First-principles data

HSE06+D3(BJ) run on substitutional Mo on the Al site near the interface of amorphous Al₂O₃ on monolayer MoS₂, 2.9 Å into the amorphous Al2O3 from interface 1, at a site bonded to 4 O, Fermi level at the VBM of monolayer MoS2, against bcc Mo and fcc Al (remark: one site in one model; a hybrid's energy for a metal is a doubtful reference; not checked against measurements) finished: formation energy (charge +3) = 1.24 eV, formation energy (charge +2) = 1.16 eV